MgZn4O5 in I-4 / MACE-MPA-0 (machine-learned potential) / mean atomic volume 12.4 A^3/atom
indium gallium aluminum nitride InGaAlN$_{3}$ in P3m1, no. 156, germanium-on-aluminum substitution, 1-in-4 replacement / GGA-PBEsol / substitutional energy 3.21 eV
platinum germanide PtGe$_{2}$ in Pnnm, no. 58, neutral platinum self-interstitial, periodic cell with 24 atoms / r²SCAN / maximum host-atom displacement Δr$_{max}$ 0.569 Å
MnSeO$_{3}$ in Pnma, no. 62, (100) slab, thickness t = 9.0 Å / GGA-PBEsol (remark: not the ground state) / maximum site-projected spin moment 4.001 Bohr magnetons
InGaAsSb in R3m, no. 160 / DFT-LDA / E$_{form}$ -0.09 eV/atom
rhombohedral Bi, (11$\bar{2}$0) slab, thickness t = 11.5 Å / GGA-PBE (remark: doubtful) / work function 4.23 eV [experiment: Bi (R-3m): work function = 4.22 eV (relatively uncertain, photoemission)]
Pb2HfTiO6 in R3m / MACE-MPA-0 (machine-learned potential) / E$_{form}$ -2.59 eV/atom
Ga$_{2}$SeS, 2D sheet / HSE03 / calculated bandgap energy 2.69 eV